First-principles data

AuInCl4 (C2/m)
functional: PBE+D3(BJ)
formation enthalpy: -0.77 eV/atom

tetragonal Ge3C (#115)
functional: PET-MAD-S 1.6 (machine-learned potential)
elastic stiffness constant C44: 78.00 GPa
polycrystalline Poisson's ratio ν (Hill average): 0.253
Vickers hardness (empirical model): 9.217 GPa
longitudinal sound speed in the polycrystalline material: 5.715 km/s
polycrystalline transverse sound velocity: 3.286 km/s
elastic-constant Debye temperature TD: 423.5 K